Computed values

Q: What does PBEsol give for the (10-10) surface of WRu5 (P-62m) (12.2 Å film)?
A: The calculated band-gap energy is 0.00 eV.